Simulation summary

Compound & Method & Remark & Result & lab value \\
\hline
F$\bar{4}$3m CuBr(110)/Fd$\bar{3}$m Ge(110) heterointerface, coincidence cell 2 & r2SCAN+rVV10 with dielectric-dependent hybrid r2SCAN band edges & this method missed its lab check & ΔE$_{v}$ (CuBr relative to Ge) -1.08 eV; ΔE$_{c}$ (CuBr relative to Ge) 0.98 eV & the interface of Ge with CuBr: valence band offset 0.7 eV (Ge's edge is the higher, photoemission), conduction band offset 1.6 eV (in size, photoemission) \\
Pna2$_{1}$ CdP$_{2}$(100) grown on Pbcm TlF(100) & r2SCAN+rVV10 & - & interfacial work of separation 0.43 J m-2; shortest nearest-neighbour distance across the interface 3.21 Å; interfacial dipole energy 0.37 eV & - \\
P4/nmm HfSiS(001) grown on P$\bar{4}$m2 InGaSb$_{2}$(100) [zincblende (110)] & r2SCAN+rVV10 & this method failed a lab check: work of separation & interfacial work of separation 0.29 J m-2 & - \\
amorphous Si$_{0.6}$B$_{0.4}$O$_{0.72}$N$_{0.72}$ on top of 4H-SiC & r2SCAN with hybrid band edges & a learned potential made the glass & hole barrier height 0.608 eV & - \\
Im$\bar{3}$m Mo(111) grown on P6/mmm VB$_{2}$(10$\bar{1}$1) & r2SCAN+rVV10 & - & interfacial work of separation 4.07 J m-2; shortest nearest-neighbour distance across the interface 2.04 Å; Φ(Mo) − Φ(VB$_{2}$) -0.72 eV & - \\
largely disordered BeZn on amorphous ZrO2 with 7 O/nm² between them & r2SCAN & a learned potential made the glass; this method failed its lab check & effective metal work function 3.637 eV & - \\
Ta$_{3}$Sc/amorphous ZrO$_{2}$ stack & r2SCAN & a learned potential made the glass; this method failed a lab check: effective work function on HfO₂ & effective metal work function 3.744 eV & - \\
Pm$\bar{3}$m RuAl(110) grown on F$\bar{4}$3m BN(110) & r2SCAN+rVV10 & - & shortest nearest-neighbour distance across the interface 2.11 Å; interfacial dipole energy -0.64 eV & - \\
Pd$_{3}$W/amorphous HfSiO$_{4}$ stack & r2SCAN with HSE06 band edges & a learned potential made the glass; doubtful & p-type barrier height 4.17 eV & - \\
NiGe/CdZnTe$_{2}$(110) & r2SCAN with HSE06 band edges & this method failed a lab check: a barrier's change between two contacts on one III–V crystal; this method failed a lab check: a barrier's change between two nitrides or other such compounds on Si or Ge & n-type barrier height 0.65 eV; p-type barrier height 0.83 eV & - \\
NbPd$_{3}$/GaN(0001) & r2SCAN & - & interfacial energy σ 1.61 J m-2 & - \\
amorphous SiO2/largely crystalline HfO2 with an oxide layer of 75% Ge and 25% Th & r2SCAN & a learned potential made the glass & V$_{t}$ shift -0.106 V; increase in stack thickness 2.785 Å; energy per cation relative to the crystalline oxide 0.332 eV & - \\
P6$_{3}$/mmc Mo$_{2}$GaC(0001) grown on I4$_{1}$/a CaMoO$_{4}$(101) & r2SCAN+rVV10 & - & shortest nearest-neighbour distance across the interface 2.01 Å; interfacial dipole energy 2.08 eV & - \\
I4/mcm Zr2Ni(110) on I41/amd NbBO4(110) & r2SCAN+rVV10 & this method failed a lab check: work of separation & interfacial work of separation 3.44 J m-2 & - \\
amorphous SiO2/largely crystalline HfO2 with an oxide layer of 50% Be and 50% Ti & r2SCAN with HSE06's opening & a learned potential made the glass & computed slab bandgap 4.303 eV & - \\
Pbca HfO$_{2}$(010) grown on Pca2$_{1}$ ZrO$_{2}$(100) & r2SCAN+rVV10 & - & interfacial work of separation 3.61 J m-2; shortest nearest-neighbour distance across the interface 2.03 Å; interfacial dipole energy -0.14 eV & - \\